DFT results

Calculations on ZnVO3 (001) in Pnma, no. 62 (7.5 Å thick) with GGA-PBEsol yield an ionisation energy of 4.62 eV.

Calculations on the (11-20) surface of InAlSb2 in R3m (4.5 Å film) with HSE06@PBE yield an ionisation energy of 5.29 eV.

With DFT-LDA, we obtain for a freestanding sheet of Sb4STe5 an ionisation energy of 5.08 eV.

With GGA-PBEsol, we obtain for the (11-20) surface of RbNiBr3 in P63/mmc (7.2 Å film) (remark: not the ground state) an ionisation energy of 5.20 eV.

Calculations on LiPoO2Br (010) in P2_1/m, no. 11 (8.2 Å thick) with GGA-PBEsol yield an ionisation energy of 6.41 eV.

Calculations on a freestanding sheet of gamma-indium monoselenide (1-layer) with DFT-LDA yield an ionisation energy of 6.04 eV.

With r2SCAN+D3(BJ)+SOC, we obtain for a freestanding sheet of Hf3Pt2Se10 in C2/m, no. 12 (1-layer) an ionisation energy of 5.47 eV.

With HISS+SOC, we obtain for BeCu2I4 (101) in I-42m, no. 121 (21.0 Å thick) an ionisation energy of 6.35 eV.

Calculations on HgGeS (11-20) in P3m1, no. 156 (7.1 Å thick) with GGA-PBEsol yield an ionisation energy of 5.14 eV.

With HSEsol, we obtain for a (311) surface slab of lithium oxide (approx. thickness 14 Å, Ag instead of the outermost Li) an ionisation energy of 5.15 eV.

Calculations on SrCF (010) in C2/m, no. 12 (4.1 Å thick) with HSEsol yield an ionisation energy of 5.78 eV.

With HSE06 hybrid DFT, we obtain for a (11-20) surface slab of Ca2SF2 (thickness t ≈ 10 Å (ordered-cell indices), Pb substitution at the outermost Ca sites) an ionisation energy of 5.47 eV.

With TASK, we obtain for Ca2PF (010) in Pmmn, no. 59 (4.2 Å thick) an ionisation energy of 1.87 eV.

Calculations on barium titanate (110) in C2/c, no. 15 (15.1 Å thick) with r2SCAN meta-GGA yield an ionisation energy of 5.69 eV.

With r2SCAN meta-GGA, we obtain for the (010) surface of AgOF in C2/m (4.8 Å film) an ionisation energy of 5.78 eV.

Calculations on MgCd2Zn3S6 (10-10) in P31m, no. 157 (17.6 Å thick) with AM05 yield an ionisation energy of 6.06 eV.

Calculations on BaHAt (100) in P4/nmm, no. 129 (11.8 Å thick) with r2SCAN meta-GGA yield an ionisation energy of 4.75 eV.

With HSE06 hybrid DFT, we obtain for delafossite YCuO2 (10-10) in R-3m, no. 166 (6.1 Å thick) an ionisation energy of 4.99 eV.

Calculations on the (001) surface of InTaO4 in C2/m (13.2 Å film) with r2SCAN+D3(BJ) yield an ionisation energy of 8.62 eV.

With r2SCAN meta-GGA, we obtain for monoclinic sodium hexafluoroscandate (001) (12.2 Å thick) an ionisation energy of 7.92 eV.

With HISS, we obtain for a (100) surface slab of potassium cuprate(III) (approx. thickness 9 Å, Na instead of the outermost K) an ionisation energy of 6.60 eV.

Calculations on the (11-20) surface of Th2N2Se in P-3m1 (8.0 Å film) with HSE06 hybrid DFT yield an ionisation energy of 4.46 eV.

Calculations on Sr2ScO3F (100) in P4/nmm, no. 129 (10.1 Å thick) with r2SCAN meta-GGA yield an ionisation energy of 4.12 eV.

With HSE12, we obtain for the (010) surface of Cs2PdBi2 in Cmcm (22.7 Å film) an ionisation energy of 2.69 eV.